HISS predicts that an interstitial O2 molecule in amorphous In-Zn oxide (In:Zn = 1:2) (remark: a learned potential made the glass; not checked against measurements, and a related check on crystals missed) has a standard deviation over sites beside voids of the transition level (0/-2) of 0.26 eV and a standard deviation over sites beside voids of the transition level (0/-1) of 0.52 eV.